Calculated properties

Ru in #225, in shear on (111) along [-1-12], other stresses relaxed / r2SCAN (remark: past the first instability in r2SCAN) / relative volume change at 28% shear strain 3.9 %
Al2MgO4 in #227, spinel structure, in tension along [110], other stresses relaxed / r2SCAN / dilatation at 1% applied strain in tension 0.5 % / dilatation at 2.5% applied strain in tension 1.1 % / dilatation at 5% applied strain in tension 2.1 % / dilatation at 7.5% applied strain in tension 2.9 % / dilatation at 10% applied strain in tension 3.3 % / dilatation at 12.5% applied strain in tension 3.4 %
Ni in #225, in tension along [100], other stresses relaxed / PBEsol (remark: past the first instability in PBEsol) / dilatation at 30% applied strain in tension 15.1 % / dilatation at 32.5% applied strain in tension 16.7 % / dilatation at 35% applied strain in tension 18.4 % / dilatation at 37.5% applied strain in tension 20.1 % / dilatation at 40% applied strain in tension 21.9 % / dilatation at 42.5% applied strain in tension 23.6 %
Cu in #225, in uniaxial strain normal to (100), lateral lattice held / r2SCAN (remark: past the first instability in r2SCAN) / dilatation at 15% applied strain in tension 15.0 %
AlTi2N in #194, MAX-phase structure, in tension along [10-10], other stresses relaxed / r2SCAN / dilatation at 15% applied strain in tension 8.9 % / dilatation at 17.5% applied strain in tension 10.3 % / dilatation at 20% applied strain in tension 11.7 % / dilatation at 22.5% applied strain in tension 13.1 % / dilatation at 25% applied strain in tension 14.6 % / dilatation at 27.5% applied strain in tension 15.9 %
InAs in #216, under a constant hydrostatic pressure of 4 GPa, in tension along [100], other stresses relaxed, stress and strain counted from the hydrostatic state / r2SCAN (remark: past the first instability in r2SCAN) / dilatation at 22.5% applied strain in tension 6.6 % / dilatation at 25% applied strain in tension 7.4 % / dilatation at 27.5% applied strain in tension 7.9 % / dilatation at 30% applied strain in tension 8.0 % / dilatation at 32.5% applied strain in tension 7.8 % / dilatation at 35% applied strain in tension 6.4 %
NbN in #225, under a constant hydrostatic pressure of 8 GPa, in tension along [111], other stresses relaxed, stress and strain counted from the hydrostatic state / r2SCAN (remark: in r2SCAN the structure is unstable, or nearly so, even before it's strained) / dilatation at 11.2% applied strain in tension 2.0 % / dilatation at 12.5% applied strain in tension 2.2 % / dilatation at 15% applied strain in tension 2.8 % / dilatation at 17.5% applied strain in tension 3.5 % / dilatation at 20% applied strain in tension 4.5 % / dilatation at 22.5% applied strain in tension 5.7 %
NbSi2 in P6222, C40 structure, in tension along [10-10], other stresses relaxed / r2SCAN / dilatation at 15% applied strain in tension 10.1 % / dilatation at 17.5% applied strain in tension 11.7 % / dilatation at 20% applied strain in tension 13.7 %
CdSe in #186, wurtzite structure, in shear on (0001) along [2-1-10], other stresses relaxed / r2SCAN / relative volume change at 21% shear strain -2.2 % / relative volume change at 24.5% shear strain -3.0 % / relative volume change at 28% shear strain -4.1 % / relative volume change at 31.5% shear strain -5.3 %
VN in #225, in shear on (111) along [11-2], other stresses relaxed / r2SCAN (remark: in r2SCAN the structure is unstable, or nearly so, even before it's strained) / relative volume change at 21% shear strain 2.1 % / relative volume change at 24.5% shear strain 3.0 % / relative volume change at 28% shear strain 4.2 % / relative volume change at 31.5% shear strain 5.5 % / relative volume change at 35% shear strain 7.2 % / relative volume change at 38.5% shear strain 9.0 %
Al3Nb in #139, D022 structure, in biaxial tension in (110), equal strains in the plane, free along its normal / r2SCAN / volume strain εV at 12% in-plane biaxial strain 22.7 %
W in Im-3m, ordered alloy with Nb on 1 of 16 W sites, neutral W15Nb cell of symmetry Pm-3m, in tension along [100], other stresses relaxed / r2SCAN / dilatation at 15% applied strain in tension 5.3 % / dilatation at 17.5% applied strain in tension 5.7 % / dilatation at 18.8% applied strain in tension 5.9 % / dilatation at 20% applied strain in tension 5.9 %
Ag3Sn in Pmmn, D0a structure, axes b < c < a, in tension along [001], other stresses relaxed / r2SCAN / dilatation at 13.8% applied strain in tension 4.7 % / dilatation at 15% applied strain in tension 5.1 %
ZrN in #225, under a constant hydrostatic tension of 2 GPa, in tension along [111], other stresses relaxed, stress and strain counted from the hydrostatic state / r2SCAN / dilatation at 15% applied strain in tension 7.9 % / dilatation at 17.5% applied strain in tension 9.7 %
Mo in #229, ordered alloy formed by replacing 1 out of every 16 Mo atoms with Li, neutral Mo15Li cell of symmetry Pm-3m, in tension along [100], other stresses relaxed / r2SCAN / dilatation at 1% applied strain in tension 0.5 % / dilatation at 2.5% applied strain in tension 1.2 % / dilatation at 5% applied strain in tension 2.4 % / dilatation at 7.5% applied strain in tension 3.4 % / dilatation at 10% applied strain in tension 4.3 % / dilatation at 12.5% applied strain in tension 5.1 %